Substitutional Hf on the Zr site paired with substitutional La on the Zr site in monoclinic ZrO₂ (charge 0, spin 1/2, about C1 symmetry, nucleus: Zr with 7 O at 2.04 to 2.25 Å, 3.19 Å from the atom with the most spin) was studied in r2SCAN on HSE06 geometries (remark: a lower, rearranged state exists; the isotropic part lacks core polarization; in a test radical the isotropic part was over 25% off the all-electron value), where its Zr-91 spin-dipolar hyperfine constant A_dip (A∥ = A_iso + 2A_dip) equals 0.18 MHz.